Computed values

## PrFe4B4 [P4_2/n]
DFT (r2SCAN) results
density ρ: 6.86 g/cm3
energy relative to competing phases: 53 meV per atom
total DOS at the Fermi energy: 0.43 per eV per atom

## PdIn2 [Fm-3m]
DFT (r2SCAN) results
density ρ: 8.54 g/cm3
energy relative to competing phases: 9 meV per atom
atomisation energy per atom: 3.45 eV atom⁻¹
total DOS at the Fermi energy: 0.37 per eV per atom

## CuPdAsSe2 [Cmc2_1]
DFT (r2SCAN) results
density ρ: 6.81 g/cm3
energy relative to competing phases: -4 meV per atom
atomisation energy per atom: 3.50 eV atom⁻¹
total DOS at the Fermi energy: 0.35 per eV per atom

## SnNbO4 [Cm]
DFT (r2SCAN) results
density ρ: 5.76 g/cm3
energy relative to competing phases: 103 meV per atom
atomisation energy per atom: 5.81 eV atom⁻¹

## Y2TeS [R3m]
DFT (r2SCAN) results
density ρ: 5.60 g/cm3
energy relative to competing phases: 15 meV per atom
atomisation energy per atom: 5.30 eV atom⁻¹
total DOS at the Fermi energy: 0.09 per eV per atom

## PdTe4 [Pmna]
r2SCAN+rVV10 results
density ρ: 7.29 g/cm3
energy relative to competing phases: 69 meV per atom
atomisation energy per atom: 3.03 eV atom⁻¹
total DOS at the Fermi energy: 0.38 per eV per atom

## K2NaAlF6 [Fm-3m]
DFT (r2SCAN) results
density ρ: 3.04 g/cm3
energy relative to competing phases: -47 meV per atom
atomisation energy per atom: 4.64 eV atom⁻¹
observed: density 3.002 g/cm³ (elpasolite, calculated from X-ray cell)

## tetragonal SrMoO4
r2SCAN+U results
density ρ: 4.69 g/cm3
energy relative to competing phases: -251 meV per atom
observed: density 4.662 g/cm³ (scheelite)

## Ca2Ag3In5 [Cmc2_1]
DFT (r2SCAN) results
density ρ: 6.86 g/cm3
energy relative to competing phases: 29 meV per atom
atomisation energy per atom: 2.83 eV atom⁻¹
total DOS at the Fermi energy: 0.36 per eV per atom

## KNbO3 [Pm-3m]
DFT (r2SCAN) results
density ρ: 4.68 g/cm3
energy relative to competing phases: 9 meV per atom
atomisation energy per atom: 5.93 eV atom⁻¹
observed: density 4.634 g/cm³ (cubic perovskite, calculated from crystal structure)

## BiF5 [I4/m]
r2SCAN+rVV10 results
density ρ: 5.98 g/cm3
energy relative to competing phases: -116 meV per atom
atomisation energy per atom: 3.10 eV atom⁻¹
observed: density 5400 kg/m³ (298 K)

## Cd4Te3S [Pmm2]
r2SCAN+rVV10 results
density ρ: 5.62 g/cm3
energy relative to competing phases: 21 meV per atom
atomisation energy per atom: 2.55 eV atom⁻¹

## Mg24Al15SbN32 [P1], no spin
r2SCANh results
density ρ: 3.30 g/cm3

## Li3Hg3Sn [Cmmm]
r2SCAN+rVV10 results
density ρ: 9.08 g/cm3
energy relative to competing phases: 43 meV per atom
atomisation energy per atom: 1.80 eV atom⁻¹
total DOS at the Fermi energy: 0.30 per eV per atom

## Ag2HgSiTe4 [I-4]
r2SCAN+rVV10 results
density ρ: 6.39 g/cm3
energy relative to competing phases: 10 meV per atom
atomisation energy per atom: 2.84 eV atom⁻¹

## MnPt2Se6 [C2/m]
r2SCAN+rVV10 results
density ρ: 7.58 g/cm3
energy relative to competing phases: 23 meV per atom
atomisation energy per atom: 4.05 eV atom⁻¹